First-principles data

Compound	System	Functional	Remark	Result
clean germanium (001) surface with a 2×1 reconstruction	reaction Si3H8(g) → Si3H7* + H* (dissociative adsorption) at the two atoms of one dimer (bare Ge and bare Ge), slab model with a 2.56 nm² lateral cell	RPBE//r2SCAN+rVV10	r2SCAN+rVV10 missed its lab check on barriers	surface reaction barrier from the adsorbed reactant, E_act 0.33 eV; ETS relative to separated reactants 0.82 eV; backward reaction barrier 1.46 eV; maximum uphill energy along the reaction pathway, from any state to any later one 0.82 eV
low-density a-SiO2	reaction Si-O + NH3 → Si-NH2 + H-O of one molecule with one Si-O bond, representative scissile bond of 1.61 Å, attacked Si center 4-fold coordinated by O, departing O 2-fold by Si with a bond angle of 146°	r2SCAN+rVV10	barely checked against measurements; the glass is a bond-switching model; probably about 0.2 eV too low, to judge by coupled cluster on molecules; the starting state may be no true minimum	Ea (from the molecule's lowest state next to the bond) 2.10 eV
H-terminated Si(100)-(2×1) (one H per dimer atom)	etch step Br2(g) → Br (on a further Si) + Br (on a further Si), with the surface's Si-Si parted, and Si-H formed (the first reaction of Br2 near the Si-Si back bond of (*Si)SiBr3; once the site has reacted with 2 HBr), simulation box with 1.18 nm² in-plane area	RPBE//r2SCAN+rVV10	r2SCAN+rVV10 missed its lab check on barriers; another bond may react more easily	E(TS) − E(adsorbed reactants) 1.56 eV; TS energy relative to isolated reactants 1.69 eV; ΔE‡_rev 1.32 eV; largest energy rise from any state to a later one on the reaction profile (overall barrier) 1.69 eV
(0001) surface of β-Si3N4 covered with 6.0 F/nm² and 6.0 NH/nm²	etch step (*N)2(*NH)SiF + Cl(g) → (*N)2SiClF + *NH• (Cl• breaking the Si-N back bond (to *NH), from the Si side), periodic surface cell, 1.50 nm² in area	HSE06-D3(BJ)//r2SCAN+rVV10 with a CCSD(T) cluster correction	this method missed its lab check on barriers; a higher saddle may lie on the way; a lower path may exist; any barrier to the etchant's arrival is left out; semilocal DFT tends to lower or remove radicals' barriers; the gas has taken charge in one state, which semilocal DFT tends to put too low; the saddle covers only a later part of the step; the saddle may be that of another motion	forward activation barrier starting from the adsorbed reactant 4.38 eV; effective activation energy Ea,eff (largest uphill climb from any state to a later one) 4.41 eV
unterminated a-InGaZnO4 slab	etch step *GaF + HF(g) → *GaF-F + H (on 1 O), where F is shared with In (HF splitting its H-F bond; once the site has reacted with 1 HF), at a site with one Ga that starts bonded to O at 1.87, O at 1.89, O at 1.90, O at 1.94 and F at 2.20 Å, 1.16 nm² cell	rev-vdW-DF2//r2SCAN+rVV10	not checked against measurements; a barrierless path may exist; a higher saddle may lie on the way; one patch of a glass that a learned potential made; the reference surface relaxed to a lower form; the saddle covers only a later part of the step	activation energy relative to the start of the reaction path 0.14 eV; TS energy relative to isolated reactants -0.97 eV; largest energy rise from any state to a later one on the reaction profile (overall barrier) 0.15 eV
OH-covered bixbyite In2O3(111), bridging OH site density 3.4 per nm²	reaction O-H* + InEt2(hmds) → O-InEt2* + SiMe3(NHSiMe3) (first ligand exchange; hmds = bis(trimethylsilyl)amido), slab model with a 1.78 nm² lateral cell	rev-vdW-DF2//r2SCAN+rVV10	r2SCAN+rVV10 missed its lab check on barriers	surface reaction barrier from the adsorbed reactant, E_act 0.15 eV; ETS relative to separated reactants -1.43 eV; reverse barrier height with respect to the products in their adsorbed state 0.19 eV